First-principles data

1. (0 1 0) NiPtGeSi surface (Pmc2₁), 6.0 Å thick film: DFT (PBEsol) (remark: doubtful: it includes the strain energy of another functional's geometry) E_surf 2.1 J m-2
2. osbornite (TiN), (0 0 1) face, 14.7 Å thick film: DFT (PBE) work function 2.8 eV [lab value: TiN (Fm-3m): work function 3.74 eV (approximate value)]